Computed values

PBEsol predicts that Sc<sub>2</sub>Te<sub>3</sub> (010) [#15] (18.3-Å-thick slab) has a surface energy of 0.40 J/m2.

r²SCAN gives the (010) surface of Ba3Al4 [Immm] (12.7 Å film) (remark: doubtful: it includes the strain energy of another functional's geometry) a surface energy of 0.77 J/m2.

r²SCAN gives KHBr<sub>2</sub> (11-20) [#194] (5.1-Å-thick slab) a surface energy of 0.11 J/m2.

r²SCAN predicts that Sc<sub>5</sub>As<sub>4</sub>Se (110) [#87] (12.1-Å-thick slab) has a surface energy of 1.21 J/m2.

r²SCAN predicts that ordered Cs<sub>1.5</sub>Rb<sub>1.5</sub>Bi (11-20) [#156] (16.1-Å-thick slab) has a surface energy of 0.21 J/m2.

HSE06 predicts that the (110) surface of Fe4PdNi5 [Pmmm] (6.1 Å film) (remark: doubtful: it includes the strain energy of another functional's geometry) has a surface energy of 1.81 J/m2.

PET-OMat-S (machine-learned potential) gives the (110) surface of HfZr4Ag [P4/mmm] (6.6 Å film) a surface energy of 1.46 J/m2.

HISS predicts that the (001) surface of Ba2TaO4 [I4/mmm] (13.3 Å film) (remark: doubtful: it includes the strain energy of another functional's geometry) has a surface energy of 0.27 J/m2.

LDA predicts that V<sub>3</sub>C (010) [#62] (9.8-Å-thick slab) (remark: doubtful: it includes the strain energy of another functional's geometry) has a surface energy of 3.62 J/m2.

r²SCAN+D3(BJ) gives Y<sub>2</sub>SnC (11-20) [#166] (7.2-Å-thick slab) a surface energy of 1.43 J/m2.

HSE06 predicts that the (001) surface of HgP2 [P43212] (19.6 Å film) has a surface energy of 0.35 J/m2.

PET-OMat-S (machine-learned potential) predicts that the (0001) surface of hcp Co [P63/mmc] (6.0 Å film) has a surface energy of 2.13 J/m2. Experiment gives Co (β (HCP), P63/mmc) a mean surface energy of 2.1 J/m².

PBEsol predicts that La<sub>2</sub>CuAl<sub>6</sub>Si<sub>4</sub> (10-11) [#166] (3.6-Å-thick slab) has a surface energy of 1.23 J/m2.

PET-OMAD-S (machine-learned potential) gives the (010) surface of Ta3W2Mo3 [Immm] (11.2 Å film) a surface energy of 3.11 J/m2.

r²SCAN gives ordered Hf<sub>0.5</sub>Ti<sub>0.5</sub>Te<sub>2</sub> (110) [#74] (8.3-Å-thick slab) a surface energy of 0.36 J/m2.

PBEsol gives Mg<sub>13</sub>Mn (100) [#12] (12.3-Å-thick slab) (remark: not the ground state) a surface energy of 0.76 J/m2.

HSE06 predicts that VMo<sub>8</sub> (100) [#139] (9.3-Å-thick slab) (remark: doubtful: it includes the strain energy of another functional's geometry) has a surface energy of 3.66 J/m2.

r²SCAN+SOC gives the (010) surface of HfNb2MoC4 [C2/m] (6.3 Å film) (remark: doubtful: it includes the strain energy of another functional's geometry) a surface energy of 3.05 J/m2.

r²SCAN gives Pd<sub>6</sub>BBi<sub>2</sub> (111) [#225] (4.8-Å-thick slab) a surface energy of 0.84 J/m2.

HSE06 predicts that the (110) surface of RuZn4 [I4/m] (8.8 Å film) (remark: doubtful: it includes the strain energy of another functional's geometry) has a surface energy of 0.97 J/m2.

PET-OMat-S (machine-learned potential) predicts that the (100) surface of Pt4Cu3Al [C2/m] (3.9 Å film) has a surface energy of 1.73 J/m2.

PBEsol gives ordered InSe<sub>0.5</sub>S<sub>0.5</sub> (100) [#10] (13.9-Å-thick slab) a surface energy of 0.68 J/m2.

PBEsol predicts that Cu3Au-type VIr<sub>3</sub> (311) (6.9-Å-thick slab) has a surface energy of 3.61 J/m2.

PET-OMat-S (machine-learned potential) predicts that body-centered cubic V (001) (7.4-Å-thick slab) has a surface energy of 2.39 J/m2. In experiments on V (bcc, Im-3m), the mean surface energy is 2.5 J/m².